Simulation summary

[GW (G0W0@r2SCAN)] titanium tin oxide (Ti₃Sn₂O₁₀) (Cmm2): calculated VBM–CBM gap = 3.57 eV